Computed values

At the HSE06 level, the O–C complex (O_i–C_Al) in alpha-Al2O3 (R-3c, No. 167) (charge 0, spin 1/2, about C1 symmetry, nucleus: Al with 6 O at 1.81 to 2.08 Å, 1.88 Å from the atom with the most spin) (remark: this charge is never the stable one) shows a ²⁷Al C_Q of -6.31 MHz, a η_EFG of 0.67, a spin density integrated over the atom's Voronoi cell of -0.004 electrons, a N_s↑ − N_s↓ in the atom's PAW sphere of -0.002 electrons and a PAW-sphere p spin population of the atom of -0.003 electrons.